Computed values

r2SCAN+rVV10 run on Si(111)-(2×2) with adatoms and rest atoms, originally bare, with an adsorbed HCl density of 0.7 nm⁻², in-plane supercell area: 1.53 nm2 (remark: a rebuilt layer, which a real surface needn't reach; this method missed its lab check on level shifts) finished: highest occupied level of the slab's upper half (relative to vacuum) = -4.77 eV, lowest unoccupied level of the slab's upper half (relative to vacuum) = -4.49 eV
r2SCAN on HSE06 geometries run on aluminum nitride, Co-for-Al substitution (Co_Al), charge +1, spin 5/2, about C3v symmetry, nucleus: Al with 4 N at 1.89 Å, 4.99 Å from the atom with the most spin (remark: the isotropic part lacks core polarization) finished: isotropic ²⁷Al hyperfine coupling a = 0.15 MHz, axial ²⁷Al hyperfine coupling b (A∥ = a + 2b) = 0.16 MHz